LAK with a full core hole on r2SCAN geometries predicts that an O atom (neighbours Zn at 1.90 Å (which has 4 O), Zn at 1.90 Å (4 O), Zn at 2.00 Å (4 O), Zn at 2.05 Å (4 O)) in a-In–Ga–Zn–O with cation ratio In:Ga:Zn = 5:1:6 (defect-free quenched configuration #6, spectral broadening 1 eV, measured ZnO peak used as the energy calibration standard) (remark: not checked against measurements; a learned potential made the glass) has a peak cross-section of the O K-edge absorption (1st of 4 peaks) of 0.99 Mb, a peak cross-section of the O K-edge absorption (2nd of 4 peaks) of 0.91 Mb, a peak cross-section of the O K-edge absorption (3rd of 4 peaks) of 0.44 Mb and a peak cross-section of the O K-edge absorption (4th of 4 peaks) of 0.45 Mb.

r2SCAN meta-GGA gives interstitial Ti in alpha-quartz GeO2 in P3121 (in the lowest form on its migration path) (remark: not checked against measurements) a relaxation volume (charge +2, Fermi level at the valence band top) of 18.5 Å³ and a relaxation volume (charge +2, Fermi level at the conduction band bottom) of 31.8 Å³.

HSE06 hybrid DFT gives a C$_{\mathrm{Ta}}$ center in Aurivillius-phase SrBi$_2$Ta$_2$O$_9$ in Cmc2$_1$, #36 (μ$_i$ = μ$_i$(pure element) for every species) (remark: a hybrid suits this metal reservoir poorly; not checked against measurements) a formation energy with Fermi level in mid gap of 7.95 eV, a most stable charge with Fermi level in mid gap of -1 e, a formation energy with Fermi level at valence band top (charge +3) of 5.05 eV and a formation energy with Fermi level at valence band top (charge -1) of 9.83 eV.

r2SCAN+rVV10 gives initially clean Si(111)-(2×2) adatom–rest-atom surface after adsorption of 11.7 F atoms per nm² (surface unit cell of 1.53 nm²) (remark: a rebuilt layer, which a real surface needn't reach) a mean Bader charge (added F bonded to 1 Si) of -0.86 e and a mean F-Si bond length (added F bonded to 1 Si) of 1.587 Å.

RPBE + harmonic transition-state theory on rescaled rev-vdW-DF2 geometries and vibrations predicts that outward diffusive transport of F at the mixed Si–Ti termination of TiSi(210) (axes b < c < a, 1.0 F atoms/nm², from its most stable site up to 2.15 Å deep to that on the surface) (remark: not checked against measurements; a host atom moved far off its site) has a log10 of the rate constant in s⁻¹ (200 °C) of 8.7, a log10 of the rate constant in s⁻¹ (300 °C) of 9.4 and a log10 of the rate constant in s⁻¹ (400 °C) of 9.9.

r2SCAN meta-GGA gives single-layer GaInS$_2$Se with the α-In$_2$Se$_3$ structure, layer sequence S–Ga–Se–In–S from the bottom (AbBaC-stacked polar form on its own relaxed lattice, the reference polar form having its fourfold metal below) (remark: not checked against measurements) an energy relative to the polar form of -1.87 meV per 5-atom cell.

r2SCAN meta-GGA gives vacancy-compensated Nd-doped Pca2₁ ZrO$_2$, Nd on 6.25% of cation sites and vacancies on 1.56% of O sites (in-plane lattice fixed to the polar phase's (001) plane at +2% biaxial strain, most stable orientation of this phase, one Zr$_{30}$Nd$_2$O$_{63}$ special quasirandom structure) (remark: not checked against measurements) a shortest edge of the pseudocubic cell of 5.044 Å, a middle edge of the pseudocubic cell of 5.198 Å and a longest edge of the pseudocubic cell of 5.417 Å.

r2SCAN ΔSCF on r2SCAN+rVV10 geometries predicts that a surface Ti atom (bonded to 8 Si, and to O and C of the adsorbate; 0.1 Å above the adsorbate-free surface's top heavy atom) beside reacted Co(CO)3(NO) (split into C3CoO3 (on Si and Ti), N (on Si and Ti) and O (on Si and Ti)) on clean C54 TiSi$_2$(001) surface (θ = 0.64 nm⁻²) (remark: its lab check passed, but had no case like this; the thin slab distorts; the surface is metastable, as it has a lower form; its calibration, in a metal, may not carry over; other products may be lower) has a core-level Ti 2p3/2 binding energy (from the Fermi level, calibrated to one measured line) of 454.05 eV.

PBEsol ΔSCF on r2SCAN+rVV10 geometries gives a surface Hf atom (bonded to 6 O, and to O of the adsorbate; 1.9 Å below the adsorbate-free surface's top heavy atom; one of 2 alike) beside intact adsorbed 2,2,6,6-tetramethyl-3,5-heptanedione (enol) on hydroxylated (-111) face of monoclinic-phase HfO$_2$ bearing 2.3 terminal and 2.3 bridging OH groups per square nanometer (θ = 0.57 nm⁻²) (remark: its lab check passed, but had no case like this; its calibration, in a metal, may not carry over; at best metastable, as a reacted form is lower; less sure for a transition metal in a compound) a core-level Hf 4f7/2 binding energy (from the vacuum level of the adsorbate-free surface, calibrated to one measured line) of 21.12 eV.

PBEsol (partly with r2SCAN force constants) + T-matrix and Boltzmann transport gives the zinc monovacancy (V_Zn) in ZnSe (charge -2, defect conc. 1E20 cm-3, w/o free-carrier scattering) (remark: the same calculation in r2SCAN missed its lab check on dopants that give free carriers; the defect's scattering is probably a little low; a lower structure may have been missed; this charge state may not be the stable one) a lattice thermal conductivity at 200 K of 15.1 W/(m K), a lattice thermal conductivity at 400 K of 8.56 W/(m K) and a lattice thermal conductivity at 600 K of 5.85 W/(m K).

RPBE//rev-vdW-DF2 predicts that NH$_2$ adsorbed on the Ru(10-15) surface at an ethylbenzene precoverage of 1.8 nm⁻² (1.69 nm² cell, PhEt: ethylbenzene) (remark: the same calculation in rev-vdW-DF2 missed its lab check on clean surfaces) has a formation energy (against NH3(g) and H2(g)) of -0.59 eV.

DFT-LDA gives magnesium and zirconium co-doped AlN, hexagonal BN-like polymorph with planarity enforced, 8.33% and 8.33% of cation sites respectively (in-plane cell vectors of the wurtzite phase's (0001) plane scaled by -3% biaxial strain, one special quasi-random Al$_{40}$Mg$_4$Zr$_4$N$_{48}$ cell) (remark: not checked against measurements) an energy relative to the wurtzite film of 533.3 meV per formula unit.

HSE06 hybrid DFT gives a Bi$_{\mathrm{Mg}}$ center in ordered Mg$_{0.25}$Zn$_{0.75}$Se in P-43m, #215 (atomically ordered alloy) (remark: a charge may not be stable; a further charge may be stable) a highest stable charge of 1 e.

HSE06 + one-dimensional multiphonon theory predicts that an Al$_{\mathrm{Si}}$ center in ZrSiO$_4$ in I4$_1$/amd, #141 (total magnetic moment 1 μB for q = 0 and 0 μB for q = -1) (remark: the same atoms are lower as another defect; the carrier changes its orbital on the way; from an extrapolated curve; near or past the s-wave limit, so it only shows fast capture; such values missed their lab check badly, and real capture can be far faster) has a direct multiphonon capture cross-section at 300 K (hole capture at charge -1) of 4.2e-13 cm², a direct multiphonon capture cross-section at 150 K (hole capture at charge -1) of 6.4e-13 cm², a direct multiphonon capture cross-section at 450 K (hole capture at charge -1) of 3.4e-13 cm², a direct multiphonon capture coefficient at 300 K (hole capture at charge -1) of 2.5e-06 cm³/s and an activation energy of the capture cross-section near 300 K (hole capture at charge -1) of -0.01 eV.

RPBE//rev-vdW-DF2 predicts that the reaction Ni(dmap)2* → Ni(dmap)* + dmap* on Ni/Si-terminated NiSi(111) precovered with 3.9 CH3 per nm² (1.54 nm² cell, dmap: 1-dimethylamino-2-propoxide) (remark: the barrier may be far too high, as the path may not begin at the reactant's lowest pose; the saddle has no imaginary mode on a rigid slab; the layer rearranges into a higher form than its reference, and a lower one may exist; DFT didn't follow the whole path) has an energy of the transition state relative to the gas-phase reactant of 2.10 eV.

spin-polarized r2SCAN+rVV10 on geometries relaxed without spin gives a tetragonal KNbO$_3$(001) film (space group P4mm) between two short-circuited SrO-terminated SrMoO$_3$(001) electrodes (17 cation planes thick, ending in NbO2, cubic perovskite SrMoO3 strained to fit the film, started as one domain, polarity named as it started) (remark: the same calculation in HSE06 missed its lab check; the film split into two opposed domains, so its polarization and field are only means; sensitive to the k-mesh; carriers spilled into the film in r2SCAN+rVV10, so barriers and fields reflect a pinned band edge, not the interface; rough, as the potential in the film isn't linear) an electron barrier (interface that the polarization points away from) of -0.39 eV, an electron barrier (interface that the polarization points toward) of -0.36 eV, a hole barrier (interface that the polarization points away from) of 2.35 eV and a hole barrier (interface that the polarization points toward) of 2.31 eV.

r2SCAN meta-GGA predicts that ZnTe (space group F-43m) doped with 2.8×10²⁰ cm⁻³ I occupying 1.56% of the Te sublattice (periodic dopant array, charge state q = 0, cell fixed to the undoped r2SCAN+rVV10 lattice, no SOC) (remark: the same calculation in HSE06 missed its lab check) has a calculated change in the band gap (undoped host with as many electrons in jellium) of -0.004 eV.

rev-vdW-DF2//r2SCAN+rVV10 gives the reaction 1/2 O2(g) → O(surface) on diamond(111), with one H on each top C atom, after adsorbing 1.1 O per nm² (surface unit cell of 0.88 nm²) (remark: r2SCAN+rVV10 missed its lab check on metals) a mean reaction energy (from zero up to this coverage) of -1.62 eV.

harmonic transition-state theory on optB88-vdW//rev-vdW-DF2 gives the reaction Cu(iPr-amd)* → Cu(CH3CH(CH2)NC(CH3)NCH(CH3)CH3)* + H* on Al-terminated θ-CuAl2(001) precovered with 5.5 C2H5 per nm² (1.83 nm² cell, iPr-amd: N,N'-diisopropylacetamidinate) (remark: the same calculation in rev-vdW-DF2 missed its lab check on clean surfaces' barriers; the surface itself rearranges; the layer rearranges into a higher form than its reference, and a lower one may exist; may be too fast, as any rise to the separated fragments isn't counted) a log10 of the reaction probability per collision from the gas (300 °C, if the layer doesn't block it) of -4.6.

r2SCAN meta-GGA predicts that a Ga atom (bonded to 4 O; 3.80 Å from the defect) at an O vacancy with one H 3.4 Å away (charge +1; as H on metal; the missing O was bonded to 2 Ga and 1 Zn; the metals nearest to the vacant site are Ga at 1.7 Å, Ga at 2.0 Å, Zn at 2.1 Å, Ga at 3.3 Å and Zn at 3.4 Å) in amorphous Ga-Zn oxide (Ga:Zn = 2:1) (remark: not checked against measurements; a learned potential made the glass; without the cell's charged background, about 0.2 eV higher per unit of positive charge; with the core hole its sign may differ) has an initial-state Ga 1s binding-energy shift (relative to its element's mean in the defect-free film) of -0.20 eV and an initial-state Ga 1s binding-energy shift (relative to the same atom without the defect) of -0.39 eV.

r2SCAN meta-GGA gives an O atom (bonded to 1 In and 3 Zn; 3.11 Å from the defect) at an O vacancy holding two H (charge +2; as one H on metal and a hydroxyl; the missing O was bonded to 1 In, 1 Ga and 2 Zn; nearest metals Zn at 2.0 Å, Zn at 2.0 Å, In at 2.2 Å, Ga at 2.4 Å and Zn at 3.4 Å) in a-In–Ga–Zn–O with cation ratio In:Ga:Zn = 1:1:2 (remark: not checked against measurements; a learned potential made the glass; without the cell's charged background, about 0.2 eV higher per unit of positive charge; with the core hole its sign may differ) an initial-state O 1s binding-energy shift (relative to its element's mean in the defect-free film) of -0.12 eV and an initial-state O 1s binding-energy shift (relative to the same atom without the defect) of 0.16 eV.

r2SCAN meta-GGA predicts that a Ga atom (with a share of the trapped electrons; neighbours O at 1.91, 1.95 and 2.01 Å; nearest metal Ga at 2.45 Å; 1.63 Å from the defect) at an O vacancy with one H 2.5 Å away (charge -1; as H on metal; the missing O was bonded to 3 Ga; the metals nearest to the vacant site are Ga at 1.1 Å, Ga at 1.6 Å, Ga at 2.5 Å, Ga at 3.1 Å and Ga at 3.4 Å) in amorphous-phase Ga$_2$O$_3$ (remark: not checked against measurements; a learned potential made the glass; metals trap two of the electrons; without the cell's charged background, about 0.2 eV higher per unit of positive charge; with the core hole its sign may differ) has an initial-state Ga 1s binding-energy shift (relative to its element's mean in the defect-free film) of 0.36 eV and an initial-state Ga 1s binding-energy shift (relative to the same atom without the defect) of -0.06 eV.

r2SCAN meta-GGA predicts that an added Cl atom (bonded to 3 Ti at 2.45 to 2.50 Å and 2 Hf at 2.57 to 2.62 Å; 1.5 Å into the orthorhombic Hf0.5Zr0.5O2 from the electrode's outer plane that the polarization points towards) at interstitial Cl (1.5 Å into the orthorhombic Hf0.5Zr0.5O2 from the electrode's outer plane that the polarization points towards) in a stack of orthorhombic Hf0.5Zr0.5O2 between TiN(111) electrodes with 5.6 more O per nm² (remark: one small model of the interface; the oxide has a head-to-head domain wall; includes a wider rearrangement of the stack; atoms move off their sites) has a Bader charge of Cl (ground state) of -0.82 e and a gain of electrons on the atom with a core hole (in the bands within about 1 eV of the Fermi level) of 0.05.

DD-PBE0 on HSE06 geometries predicts that La on Al's site next to interstitial O in α-Al2O3 in R-3c (charge -1, spin 1/2, about C1 symmetry, nucleus: La with 10 O at 2.16 to 2.97 Å, part of the defect, 2.44 Å from the atom with the most spin) (remark: this charge is never the stable one; the isotropic part lacks core polarization) has an isotropic ¹³⁹La hyperfine coupling a of -2.29 MHz and an axial ¹³⁹La hyperfine coupling b (A∥ = a + 2b) of 4.12 MHz.